DFT results

## OH-terminated MgO(111) with a bridging OH density of 13.1 nm⁻², N atom (bonded to 2 C and Hf) of intact adsorbed Hf(NMe2)4, θ = 1.09 nm⁻²
PBEsol ΔSCF on r2SCAN+rVV10 geometries results
remark: its lab check passed, but had no case like this
core-level N 1s binding energy (from the vacuum level of the adsorbate-free surface, calibrated to one measured line): 400.62 eV

## OH- and NH-covered beta-phase Si<sub>3</sub>N<sub>4</sub>(0001) (6.0 and 6.0 per nm², respectively), surface N atom (bonded to 2 H and 2 Si; donating 2 H bonds to O; 1.3 Å below the adsorbate-free surface's top heavy atom) beside intact adsorbed BCl3, θ = 0.67 nm⁻²
PBEsol ΔSCF on r2SCAN+rVV10 geometries results
remark: its lab check passed, but had no case like this; the surface is metastable, as it has a lower form; a bond of the surface opens
core-level N 1s binding energy (from the vacuum level of the adsorbate-free surface, calibrated to one measured line): 405.57 eV
core-level N 1s binding-energy shift (relative to the substrate's own line): 2.65 eV

## bare, unpassivated (110) InP, N atom (bonded to P and 3 In of the surface) of reacted NF3 (split into N (on In and P), 2 × F (on P) and F (on In)), θ = 0.68 nm⁻²
PBEsol ΔSCF on r2SCAN+rVV10 geometries results
remark: its lab check passed, but had no case like this; other products may be lower
core-level N 1s binding energy (from the vacuum level of the adsorbate-free surface, calibrated to one measured line): 402.21 eV

## bare Cu(111), N atom (bonded to 2 H and C, and to Cu of the surface) of intact adsorbed tBuNH2, coverage 1.14 per nm²
r2SCAN ΔSCF on r2SCAN+rVV10 geometries results
remark: its lab check passed, but had no case like this
core-level N 1s binding energy (from the Fermi level, calibrated to one measured line): 399.52 eV

## amorphous Al<sub>2</sub>O<sub>3</sub>/amorphous In<sub>3</sub>GaZn<sub>2</sub>O<sub>8</sub> heterostructure, added N atom (bonded to 1 O at 1.54 Å and 3 Al at 1.87 to 2.01 Å; 5.2 Å into the amorphous Al2O3 from the interface) at an O vacancy with added N (charge +1; 5.2 Å into the amorphous Al2O3 from the interface) in a stack
HSE06 ΔSCF results
remark: atoms' shifts narrowly missed their lab check; one small model of the interface; includes a wider rearrangement of the stack
core-level N 1s binding energy (on a scale that puts the mean O 1s line of the amorphous Al2O3 at 531 eV, calibrated to one measured line of each element): 399.00 eV

## fully NH-covered TiN(111), with NH on the N sites that continue the bulk lattice, surface N atom (bonded to H and 3 Ti, and to Ga of the adsorbate; 0.2 Å above the adsorbate-free surface's top heavy atom) beside the adsorbed product of the step N-H* + GaMe3 → N-GaMe2* + CH4, θ = 1.08 nm⁻²
PBEsol ΔSCF on r2SCAN+rVV10 geometries results
remark: its lab check passed, but had no case like this; an idealized termination; the product may have lower forms
core-level N 1s binding energy (from the Fermi level, calibrated to one measured line): 397.22 eV
core-level N 1s binding-energy shift (relative to the substrate's own line): -0.21 eV

## bare, unpassivated (001) surface of the C54 polymorph of TiSi<sub>2</sub>, N atom (bonded to 2 C and Ti, and to Ti of the surface; one of 2 alike) of intact adsorbed Ti(NMe2)4, θ = 0.64 nm⁻²
RPBE ΔSCF on r2SCAN+rVV10 geometries results
remark: its lab check passed, but had no case like this; the thin slab distorts; the surface is metastable, as it has a lower form; partly dissociated, with a bond stretched by over 18%
core-level N 1s binding energy (from the Fermi level, calibrated to one measured line): 398.07 eV

## α-cristobalite SiO<sub>2</sub>(101) surface with 4.9 F atoms per nm², N atom (bonded to 2 C and Sn, and to Si of the surface) of intact adsorbed Sn(NMe2)4, θ = 0.61 nm⁻²
r2SCAN ΔSCF on r2SCAN+rVV10 geometries results
remark: its lab check passed, but had no case like this
core-level N 1s binding energy (from the vacuum level of the adsorbate-free surface, calibrated to one measured line): 405.37 eV

## uncovered (111) face of aluminum, N atom (bonded to 2 C and Si) of intact adsorbed SiMe2(NMe2)2, θ = 0.91 nm⁻²
PBEsol ΔSCF on r2SCAN+rVV10 geometries results
remark: its lab check passed, but had no case like this; the hole is probably overscreened in this small cell; a charge-transfer final state, so the main line may lie higher
core-level N 1s binding energy (from the Fermi level, calibrated to one measured line): 400.29 eV

## clean cubic TaN(100) in a distorted geometry, N atom (bonded to 2 C and Sn; N-C 1.45 Å, N-Sn 2.07 Å) of intact adsorbed Sn(NMe2)4, θ = 0.65 nm⁻²
r2SCAN ΔSCF on r2SCAN+rVV10 geometries results
remark: its lab check passed, but had no case like this; the thin slab distorts; the surface is metastable, as it has a lower form; the slab is probably too thin, so it may be 0.4 eV off; at best metastable, as a reacted form is lower; the hole is probably overscreened in this small cell; a charge-transfer final state, so the main line may lie higher
core-level N 1s binding energy (from the Fermi level, calibrated to one measured line): 398.89 eV
core-level N 1s binding-energy shift (relative to the substrate's own line): 0.46 eV
final-state (screening) part of the N 1s shift (relative to the substrate's own line): 1.50 eV

## hydroxylated α-Al2O3(1-102), with 4.1 terminal OH and 4.1 bridging OH per nm², N atom (bonded to 2 C, and to Al of the surface) of intact adsorbed pyridine, coverage 0.82 per nm²
HSE06 ΔSCF on r2SCAN+rVV10 geometries results
core-level N 1s binding energy (from the vacuum level of the adsorbate-free surface, calibrated to one measured line): 404.71 eV

## uncovered (110) face of tungsten, N atom (in C4H12N2Ti; bonded to 2 C and Ti) of the adsorbed product of the step Ti(NMe2)3* → Ti(NMe2)2* + NMe2* (earlier: Ti(NMe2)4 dissociates at its bond to NMe2), θ = 0.88 nm⁻²
r2SCAN ΔSCF on r2SCAN+rVV10 geometries results
remark: its lab check passed, but had no case like this; the product may have lower forms; the hole is probably overscreened in this small cell
core-level N 1s binding energy (from the Fermi level, calibrated to one measured line): 397.74 eV

## clean (010) face of orthorhombic NiSi (Pnma, shortest axis b), N atom (bonded to 2 C and Zr; one of 2 alike) of intact adsorbed Zr(NEtMe)4, θ = 0.44 nm⁻²
r2SCAN ΔSCF on r2SCAN+rVV10 geometries results
remark: its lab check passed, but had no case like this; the thin slab distorts; the surface is metastable, as it has a lower form; partly dissociated, with a bond stretched by over 18%
core-level N 1s binding energy (from the Fermi level, calibrated to one measured line): 397.95 eV

## hydroxylated monoclinic HfO<sub>2</sub> (-111) facet with 2.3 terminal OH and 2.3 μ-OH groups per nm², N atom (in C9H16HfN2; bonded to 2 C and Hf, and to Hf of the surface; N-C 1.48 Å, N-Hf 2.23 Å, N-surface Hf 2.44 Å) of the adsorbed product of the step O-Hf(C5H5)(NMe2)2* + O → O-Hf(C5H5)(NMe2)(NMeCH2)* + OH (earlier: HfCp(NMe2)3 binds at O-H and loses NMe2 as HNMe2), θ = 0.76 nm⁻²
PBEsol ΔSCF on r2SCAN+rVV10 geometries results
remark: its lab check passed, but had no case like this; the product may have lower forms
core-level N 1s binding energy (from the vacuum level of the adsorbate-free surface, calibrated to one measured line): 403.27 eV

## bare, unpassivated (110) GaAs, N atom (bonded to 2 C and Zr, and to Ga of the surface; one of 2 alike) of intact adsorbed Zr(NMe2)4, θ = 0.74 nm⁻²
r2SCAN ΔSCF on r2SCAN+rVV10 geometries results
remark: its lab check passed, but had no case like this
core-level N 1s binding energy (from the vacuum level of the adsorbate-free surface, calibrated to one measured line): 403.67 eV

## hydroxylated monoclinic ZrO2(-111), with 4.5 bridging OH per nm², N atom (bonded to 3 C, and to Zr of the surface) of intact adsorbed NMe3, coverage 0.75 per nm²
PBEsol ΔSCF on r2SCAN+rVV10 geometries results
remark: its lab check passed, but had no case like this
core-level N 1s binding energy (from the vacuum level of the adsorbate-free surface, calibrated to one measured line): 404.62 eV

## amorphous InGaZnO<sub>4</sub> with a surface OH density of 6.9 nm⁻², N atom (bonded to 2 C and Ga) of intact adsorbed Ga(NMe2)3, θ = 0.86 nm⁻²
HSE06 ΔSCF on r2SCAN+rVV10 geometries results
remark: its lab check passed, but had no case like this; one small patch, and a learned potential made the glass; the surface is metastable, as it has a lower form; a bond of the surface opens
core-level N 1s binding energy (from the vacuum level of the adsorbate-free surface, calibrated to one measured line): 402.80 eV

## m-ZrO<sub>2</sub>(010) with TiN(001) top and bottom electrodes and 5.5 additional O atoms per nm², N atom (bonded to 6 Ti at 2.09 to 2.14 Å; 3.1 Å from the defect's centre; 4.3 Å into the electrode from the electrode's outer plane) at an N vacancy (4.3 Å into the electrode from the electrode's outer plane) in a stack
LAK ΔSCF on r2SCAN geometries results
remark: atoms' shifts narrowly missed their lab check; one small model of the interface
core-level N 1s binding energy (from the Fermi level, calibrated to one measured line): 397.26 eV
core-level N 1s binding-energy shift (relative to the mean line inside the electrode without the defect): 0.14 eV

## bare Pd(111), N atom (bonded to 2 C and Hf, and to Pd of the surface; one of 3 alike) of intact adsorbed HfCp(NMe2)3, coverage 0.95 per nm²
RPBE ΔSCF on r2SCAN+rVV10 geometries results
remark: its lab check passed, but had no case like this
core-level N 1s binding energy (from the Fermi level, calibrated to one measured line): 398.50 eV

## bare Ru(0001), N atom (bonded to 2 C and Zr) of intact adsorbed Zr(NEtMe)4, coverage 0.63 per nm²
RPBE ΔSCF on r2SCAN+rVV10 geometries results
remark: its lab check passed, but had no case like this; the hole is probably overscreened in this small cell; a charge-transfer final state, so the main line may lie higher
core-level N 1s binding energy (from the Fermi level, calibrated to one measured line): 397.76 eV

## bare, unpassivated (10-10) AlN, surface N atom (bonded to 3 Al, and to Zr of the adsorbate; 0.1 Å above the adsorbate-free surface's top heavy atom) beside reacted ZrCp(NMe2)3 (split into C9H17N2Zr (on Al and N) and C2H6N (on Al)), θ = 0.59 nm⁻²
HSE06 ΔSCF on r2SCAN+rVV10 geometries results
remark: its lab check passed, but had no case like this; other products may be lower
core-level N 1s binding energy (from the vacuum level of the adsorbate-free surface, calibrated to one measured line): 401.57 eV
core-level N 1s binding-energy shift (relative to the substrate's own line): 0.45 eV

## Ir(111), with a quarter layer of O in fcc hollows (2×2), N atom (bonded to 3 C and Al) of intact adsorbed AlH3(NMe3), coverage 0.98 per nm²
RPBE ΔSCF on r2SCAN+rVV10 geometries results
remark: its lab check passed, but had no case like this; at best metastable, as a reacted form is lower
core-level N 1s binding energy (from the Fermi level, calibrated to one measured line): 399.45 eV

## amorphous HfO<sub>2</sub>/amorphous InGaZn<sub>4</sub>O<sub>7</sub> heterostructure, added N atom (bonded to 1 Ga at 1.87 Å, 2 Zn at 1.97 to 2.04 Å and 1 Hf at 2.08 Å; 0.9 Å into the amorphous InGaZn4O7 from the interface) at an O vacancy with added N (charge -1; 0.9 Å into the amorphous InGaZn4O7 from the interface) in a stack
HSE06 ΔSCF results
remark: atoms' shifts narrowly missed their lab check; one small model of the interface
core-level N 1s binding energy (from the valence band maximum of amorphous InGaZn4O7, calibrated to one measured line): 393.54 eV

## 4H-SiC substrate with its polar faces covered by nitrided SiO<sub>2</sub>, N atom (bonded to 1 H at 1.02 Å and 3 Si at 1.87 to 1.94 Å; bonded to the added H; 1.0 Å into the 4H-SiC from the interface at the C face (000-1) of 4H-SiC) at interstitial H (charge +1; at the interface at the C face (000-1) of 4H-SiC) in a stack
PBEsol ΔSCF on HSE06 geometries results
remark: atoms' shifts narrowly missed their lab check; one small model of the interface
core-level N 1s binding energy (from the valence band maximum of 4H-SiC, calibrated to one measured line): 399.28 eV